{"formula": "Ge(111) surface with 2/3 ML CF₃ and 1/3 ML As", "xc": "HSE06", "IE [eV]": 6.20, "χ [eV]": 5.45}
{"formula": "⅔ CH3 + ⅓ SiH3 on Si(111) at −2.5% strain", "xc": "HSE06", "IE [eV]": 4.33}